According to r2SCAN, Sc5Ni2As (space group I4/mcm) has an optical reflectivity R at 450 nm of 42 %, an optical reflectivity R at 550 nm of 45 %, an optical reflectivity R at 633 nm of 53 % and an optical reflectivity R at 650 nm of 53 %.
According to r2SCAN, LaZrCu2 (space group P4/mmm) has an optical reflectivity R at 450 nm of 42 %, an optical reflectivity R at 550 nm of 50 %, an optical reflectivity R at 633 nm of 53 % and an optical reflectivity R at 650 nm of 53 %.
According to r2SCAN, Y2Ni3GaSi4 (space group P-4m2) has a real part ε_1 of the complex permittivity for 633 nm light of 6.7 and an ε_2 at 633 nm of 16.
According to r2SCAN, Y3Ni7B2 (space group P63/mmc) has an interband imaginary permittivity ε″ at 3 eV of 13 and an interband imaginary permittivity ε″ at 5 eV of 6.9.
At the r2SCAN level, WNi9Sb2 (space group P4/mmm) shows a per-atom electron population of the occupied Sb(5p) states of 3.7 and a Sb 5p-band center vs. E_F (occupied states) of -5.38 eV.
According to r²SCAN+rVV10, C4H18Cl2CuN10O2 (space group P-1) has a b-axis hole effective mass of 13 m_0.
According to HSE06, C14H14ClNO6 (space group P-1) has a calculated direct gap E_g^dir of 3.82 eV and a calculated SOC-corrected band gap of 3.79 eV.
At the r²SCAN+rVV10 level, C8H16Au2N8Pt (space group P-1) shows a m_e* (DOS) of 1.8 m_0, a CB effective density of states at 300 K of 6.1e+19 per cm³, a gap to the next-higher conduction band of 0.23 eV, a m_h of 0.44 m_0, a m*_DOS,h of 3.7 m_0 and an effective density of states in the valence band at 300 K of 1.8e+20 per cm³.
At the r2SCAN level, LaAs2 (space group I41/amd) shows a reflectance dip wavelength of 480 nm and a reflectance at the local minimum of the reflection spectrum of 43 %.
According to r²SCAN shifted to the HSE06 gap, Cu2ZrSn2S5 (space group C2/m) has a RI at 589 nm (15° from the c axis) of 3.99, a refractive index along the b axis at 589 nm of 4.65 and a refractive index at 589 nm in a direction 44° from the a axis of 5.25.
According to HSE06, Rb2BaO2 (space group P-3m1) has a calculated band gap E_g of 2.4 eV.
At the r2SCAN level, SrMgAu2Zn (space group I-4m2) shows a plasma frequency ω_p of 5.27 eV, a v_F,rms of 7.23 ×10⁵ m/s, an electrical resistivity times electron MFP of 14.1 ×10⁻¹⁶ Ω m², a minimum plasma energy ħω_p of 4.75 eV, a largest intraband plasma frequency of 5.52 eV and a resistivity × MFP along the best axis of 12.3 ×10⁻¹⁶ Ω m².